Computed values

Compound & Case & Method & WBI of the Si–N bond to the leaving group & Intrinsic atomic orbital partial charge on the central silicon atom [e] & net atomic charge of the leaving N from IAO population analysis [e] & Wiberg bond index of the newly formed Si–O bond \\
\hline
the third intermediate in the aqueous cleavage of the Si-N bond of SiF3-N(SiH3)2 (a cluster model of silicon nitride) by H2SO4 & 3 further explicit waters, etchant at 1 mol/L, its parts already together, associative path; at this point: adduct & ωB97M-V/SMD//B3LYP-D4 & 0.45 & 2.00 & -1.10 & 0.71 \\